DFT results

The (110) surface of RuPtNi3Al5 in P4mm (4.2 Å film) was studied in r²SCAN (remark: doubtful), where its density of states N(E) averaged over approximately E_F ± 0.2 eV equals 0.565 states/eV per atom.